First-principles data

compound  symmetry  system  theory  largest displacement of a host atom [Å]
rutile GeO2  -  neutral oxygen self-interstitial, biaxially strained by -2% in the (001) plane, cell of 24 atoms  DFT-PBE  0.605
WMoTe4  P-6m2  neutral Mo interstitial, 24-atom cell  rev-vdW-DF2  1.495
hafnium zirconium nitride (HfZr5N6)  P2/m  neutral oxygen interstitial, 24 atoms per supercell  DFT-PBEsol  0.278
Ge  R-3m  neutral oxygen interstitial, biaxially strained by +1.6% in the (111) plane, cell of 32 atoms  DFT-PBE  0.446
C2Si  P3m1  neutral Si-on-C antisite (site 3 of 4), under -1.2% of biaxial strain in the (0001) plane ({111} on the underlying cubic axes), 24-atom cell  DFT-PBE  0.343
zirconium hafnium oxide (ZrHfO4)  P-4m2  neutral hafnium self-interstitial, 24 atoms per supercell  DFT-PBEsol  0.216
In4GaAlN6  P3m1  neutral Ga interstitial, 36-atom cell  DFT-PBEsol  1.258
CaAl2CGe  P3m1  neutral aluminum vacancy (4-fold site), 30 atoms per supercell  DFT-PBE  0.416
Mg2H2O3  P-3m1  neutral O interstitial, 28-atom cell  r2SCAN+D3(BJ)  0.900
tungsten oxide (WO3)  P-421m  neutral oxygen self-interstitial, 32 atoms per supercell  DFT (LDA)  0.042
Al2B3N5  C2  neutral nitrogen vacancy (site 2 of 3), 30 atoms per supercell  DFT-PBEsol  0.240
lead titanium hafnium oxide (Pb2TiHfO6)  Pmm2  neutral oxygen self-interstitial, 30 atoms per supercell  DFT (LDA)  0.716